Simulation summary

Calculations on randomly placed Ge atoms on Al sites in RuAl (Pm-3m) (11.8 per 100 lattice sites, or 24% of the Al sites) with PBEsol yield a density of 8.71 g/cm³ and a volume change from the perfect crystal with as many sites (uncertain by 0.5 points or more) of 0.3 %.
Calculations on randomly distributed substitutional Sn on Mo sites in Mo (Im-3m) (concentration of 3.0 per 100 host sites) with PBEsol yield a density of 10.5 g/cm³ and a volume change from the perfect crystal with as many sites (uncertain by 0.5 points or more) of 0.8 %.
With PBEsol, we obtain for randomly distributed substitutional Cl on Si sites in TiSi2 (Fddd) (concentration 18% on the silicon sublattice, 11.9 per 100 sites overall) a density of 4.10 g/cm³ and a volume change from the perfect crystal with as many sites (uncertain by 0.5 points or more) of 4.6 %.